| Formula | Symmetry | Case | Theory | Result |
|---|---|---|---|---|
| delta′-dititanium nitride | I41/amd | Al replacing Ti (AlTi), 5% Al | DFT-r2SCAN | lattice constant a 4.121 Å; lattice constant c 8.814 Å; mean distance from the doped site to its 3 nearest neighbours 2.018 Å; change in volume per atom -0.794 % |
| AlB3P2As2 | P3m1 | - | DFT-r2SCAN | lattice constant a 3.404 Å; lattice constant c 11.66 Å; density 3.851 g/cm³; mean distance to the nearest neighbour 2.058 Å; shortest distance between two atoms 1.978 Å |